DFT results

Formula	Symmetry	Case	Theory	Result
wurtzite OZn	-	Al$_{\mathrm{Zn}}$-N$_{\mathrm{O}}$ pair	HSE06	binding energy (positive if they attract) (Al_Zn(+1) + N_O(0) → Al_Zn–N_O(+1)) -0.08 eV; binding energy (positive if they attract) (Al_Zn(+1) + N_O(-1) → Al_Zn–N_O(0)) 0.70 eV
Ca$_3$Ga$_2$P$_4$ (calcium gallium phosphide)	C2/c, monoclinic	Ga$_{\mathrm{P}}$, Wyckoff site 8f, x = 0.11, y = 0.33, z = 0.48, optimal growth conditions for forming this defect	r²SCAN with HSE06 band edges	formation energy with Fermi level at valence band top (charge +2) 2.08 eV; formation energy with Fermi level at valence band top (charge +1) 2.08 eV; formation energy with Fermi level at valence band top (charge 0) 2.30 eV; formation energy with Fermi level at valence band top (charge -1) 2.77 eV; formation energy with Fermi level at valence band top (charge -2) 3.91 eV